Calculated properties

## Ba3Fe2O5S (P4/mmm)
r2SCAN+rVV10 results
theoretical bandgap energy: 0.00 eV

## Ni3Cu3Al2 (R-3m)
DFT (r2SCAN) results
volume per atom: 11.5 Å3/atom

## VWSe4, sheet, +1% biaxial strain in its plane
DFT (LDA) results
remark: doubtful: the smearing may have much effect on the result
maximum local spin moment: 0.000 Bohr magnetons

## CoAuCu (P3m1), under 2.5 GPa
EAM (force field) results
volume per atom: 13.4 Å3/atom

## Ta3Nb2VN6 (P-6), uniaxially strained by +0.5% along [0001]
DFT (PBEsol) results
theoretical bandgap energy: 0.00 eV

## ZrWN2 (P-6m2)
DFT (PBEsol) results
electronic density of states near the Fermi level (within about 0.2 eV): 0.164 states/eV per atom
average band velocity magnitude at E_F: 2.954 10⁵ m/s

## MnZnFe4O8 (F-43m)
DFT (r2SCAN) results
maximum local spin moment: 4.270 Bohr magnetons

## ordered HfPtSe1.5S2.5, 2D form
HSE06@PBE results
CBM depth below vacuum: 4.53 eV